We ran DFT (r2SCAN) on the (10-10) surface of YCo6P4 [P-6m2] and found that its specific surface energy is 1.7 J/m2.

When tetragonal Ba3In2O5F2 [I4/mmm, #139] is calculated with DFT (r2SCAN), the atomic volume is 17 Å^3/atom.

We ran r2SCAN, against HSE06's band edges on the aluminum interstitial (Al(i)) in CaIrO3-type magnesium metagermanate and found that its ionisation energy of the defect's deepest level with respect to the closer band edge is 1.73 eV.

We ran DFT (r2SCAN) on tetragonal Ti4CoBi2 [I4/mcm, #140] and found that its bulk elastic modulus is 86 GPa.